Simulation summary

formula & case & theory & remark & activation energy for permeation, from the gas phase to the top of the easiest path through the glass [eV] & migration barrier from the lowest-energy site to the highest saddle point on the most favorable path through the glass [eV] \\
\hline
amorphous porous organosilicate (SiCOH) with a 2:3 molar ratio of methyl groups to silicon (Si$_{27}$C$_{18}$O$_{45}$H$_{54}$ structural model) & one Ar atom, diffusion bottleneck in a single cell, its center 2.52 Å from the closest atom of the guest-free glass, closest contact d(Ar–H) = 2.83 Å & PBE0-D3(BJ) on r2SCAN+rVV10 geometries & not checked against measurements; the glass is a bond-switching model & -0.09 & 0.10 \\
SiO$_{2}$ in a low-density amorphous state & one NH3 molecule, at one supercell's bottleneck, ringed by 9 Si and 9 O atoms and centred 2.8 Å from the nearest atom of the empty host, with a closest H–O contact of 2.33 Å & rev-vdW-DF2 on r2SCAN+rVV10 geometries & not checked against measurements; the glass is a bond-switching model; one of the path's saddles is unconfirmed, so the barrier may be too low; a lower path may be missing; the top is approximate, as no saddle converged & -0.18 & 0.55 \\